Computed values

According to HSE06, tetragonal Mg2ZnBeSe4 in I-4, No. 82 has a theoretical minimum direct energy gap of 3.52 eV and a theoretical E_g (with SOC) of 3.38 eV.
At the HSE06 level, tetragonal KCu2PO4 in I4/mcm, No. 140 shows a theoretical minimum direct energy gap of 3.59 eV, a density of 3.23 g/cm^3 and an E_compound − E_competing phases of 43 meV/atom.